First-principles data

Within r²SCAN+rVV10, monoclinic AgAuF$_{4}$ in #15 is found to have an exfoliation energy of 25.5 meV Å⁻², an exfoliation energy of 104 meV per atom and an ionisation energy of the monolayer of 7.14 eV.
Sn3IrS8 in R-3m was studied in r²SCAN+rVV10, where its exfoliation energy equals 19.2 meV Å⁻², its exfoliation energy equals 74 meV per atom, its interlayer binding energy for an energetically more favourable stacking equals 22.3 meV Å⁻² and its monolayer DOS at E$_{F}$ equals 0.54 per eV per atom.
Within r²SCAN+rVV10, rhombohedral Bi$_{2}$InSe$_{4}$ in #166 is found to have an exfoliation energy of 20.2 meV Å⁻², an exfoliation energy of 43 meV per atom, a monolayer DOS at E$_{F}$ of 0.99 per eV per atom, a work function W of the 2D sheet of 4.91 eV and a monolayer thickness excluding van der Waals radii of 10.36 Å.
Within r²SCAN+rVV10, As2Se2S in R-3m is found to have an exfoliation energy of 20.3 meV Å⁻², an exfoliation energy of 49 meV per atom, an ionisation energy of the monolayer of 5.47 eV and an electron affinity E$_{EA}$ of the free-standing monolayer of 4.47 eV.
Within r²SCAN+rVV10, rhombohedral Y$_{2}$GeI$_{2}$ in #166 is found to have an exfoliation energy of 13.9 meV Å⁻², an exfoliation energy of 43 meV per atom and an ionisation energy of the monolayer of 4.73 eV.
Within r²SCAN+rVV10, ZnMn2O8 in P-3 is found to have an exfoliation energy of 18.0 meV Å⁻², an exfoliation energy of 35 meV per atom, an ionisation energy of the monolayer of 8.88 eV and an electron affinity E$_{EA}$ of the free-standing monolayer of 6.97 eV.
Within r²SCAN+U+rVV10, Fe3Sb2O4Br4 in Cmce is found to have an exfoliation energy of 16.5 meV Å⁻², an exfoliation energy of 58 meV per atom and an ionisation energy of the monolayer of 6.24 eV.
Within r²SCAN+rVV10, monoclinic KLiPbS$_{2}$ in #12 is found to have an exfoliation energy of 17.1 meV Å⁻², an exfoliation energy of 61 meV per atom and an interlayer binding energy for an energetically more favourable stacking of 17.6 meV Å⁻².
Within r²SCAN+rVV10, trigonal Pt$_{3}$P$_{2}$S$_{8}$ in #164 is found to have an exfoliation energy of 22.6 meV Å⁻², an exfoliation energy of 73 meV per atom, an ionisation energy of the monolayer of 6.35 eV and an electron affinity E$_{EA}$ of the free-standing monolayer of 4.14 eV.
GeAs in R3m was studied in r²SCAN+rVV10, where its exfoliation energy equals 17.5 meV Å⁻², its exfoliation energy equals 54 meV per atom, its ionisation energy of the monolayer equals 5.65 eV and its electron affinity E$_{EA}$ of the free-standing monolayer equals 4.08 eV.
rhombohedral ZnNiTe in #160 was studied in r²SCAN+rVV10, where its exfoliation energy equals 23.7 meV Å⁻², its exfoliation energy equals 56 meV per atom, its interlayer binding energy for an energetically more favourable stacking equals 24.9 meV Å⁻², its monolayer DOS at E$_{F}$ equals 0.59 per eV per atom and its work function difference ΔΦ between the two faces of the monolayer equals 0.40 eV.
Within r²SCAN+rVV10, C3H3F3NNaO3S in Pnma is found to have an exfoliation energy of 9.3 meV Å⁻², an exfoliation energy of 11 meV per atom, an ionisation energy of the monolayer of 6.66 eV and an electron affinity E$_{EA}$ of the free-standing monolayer of 0.34 eV.
rhombohedral InSbTe$_{3}$ in #160 was studied in r²SCAN+rVV10, where its exfoliation energy equals 19.4 meV Å⁻², its exfoliation energy equals 62 meV per atom and its work function difference ΔΦ between the two faces of the monolayer equals 0.47 eV.
orthorhombic Ho$_{2}$Te$_{5}$ in #63 was studied in r²SCAN+rVV10 (remark: 4f levels left out), where its exfoliation energy equals 23.5 meV Å⁻², its exfoliation energy equals 32 meV per atom, its monolayer DOS at E$_{F}$ equals 0.15 per eV per atom, its work function W of the 2D sheet equals 4.88 eV and its monolayer thickness excluding van der Waals radii equals 17.89 Å.
Mn2IrTe6 in P-31m was studied in r²SCAN+rVV10, where its exfoliation energy equals 24.8 meV Å⁻², its exfoliation energy equals 112 meV per atom, its rigid-layer exfoliation energy equals 33.1 meV Å⁻², its monolayer DOS at E$_{F}$ equals 0.23 per eV per atom and its work function W of the 2D sheet equals 4.95 eV.
Within r²SCAN+rVV10, rhombohedral Bi$_{2}$MgTe$_{4}$ in #166 is found to have an exfoliation energy of 18.8 meV Å⁻², an exfoliation energy of 44 meV per atom and an ionisation energy of the monolayer of 5.40 eV.